DFT results

| Formula | System | Theory | Remark | Isotropic ⁷³Ge hyperfine coupling a [MHz] | Axial ⁷³Ge hyperfine coupling b (A∥ = a + 2b) [MHz] |
|---|---|---|---|---|---|
| tetragonal GeO2 | Ga-on-Ge substitution (Ga_Ge), charge 0, spin 1/2, about Cs symmetry, nucleus: Ge with 6 O at 1.83 to 2.00 Å, 2.0 Å from the atom with the most spin | r²SCAN on HSE06 geometries | the isotropic part lacks core polarization | 5.99 | 0.17 |